DFT results

We ran DFT-r2SCAN on Dy5AsS5 [No. 12] (remark: 4f moments left out) and found that its total magnetic moment per atom is 0.00 μ_B/atom.